Sr2MnGaO5 (Ima2), T = 300 K; r2SCAN+U; κph ∥ a 3.0 W/m·K; lattice thermal conductivity κl in the b direction 3.5 W/m·K; κL,c 4.3 W/m·K
Ag3NbSe2S2 (Cmm2); DFT-HSE06; high-frequency dielectric constant 4.85; RI 2.20; birefringence δ 0.018; reflectance in the transparent region below the gap 0.141; electronic contribution to the polarizability 29.7 Å³ per formula unit
CoMnO4 (Pmc21); r2SCAN+U+rVV10 and HSE06 (remark: signs depend on the cell's orientation); piezoelectric stress constant (e15) 0.09 C/m²; piezoelectric stress constant (e24) 0.08 C/m²; piezoelectric stress constant (e31) 0.02 C/m²; piezoelectric stress constant (e32) 0.02 C/m²; piezoelectric stress constant (e33) -0.02 C/m²
La3MnGaSe7 (P63); r2SCAN+rVV10; cV(298 K) 0.263 J/(g K)
Sm(SO4)(OH) (samarium hydroxysulfate) (P21/c); DFT-r2SCAN (remark: without LO-TO splitting); highest Γ-point phonon frequency 3684 1/cm
Cs3AlO3 (P21/c); DFT-r2SCAN; εs 11
clinopyroxene CaCoGe2O6; r2SCAN+U and HSE06; highest LO frequency of the IR-active modes 872 1/cm
C4H8BNaO4 (C2/c); DFT-HSE06; high-frequency dielectric constant 2.26; RI 1.50; birefringence δ 0.089; reflectance in the transparent region below the gap 0.040; electronic contribution to the polarizability 10.9 Å³ per formula unit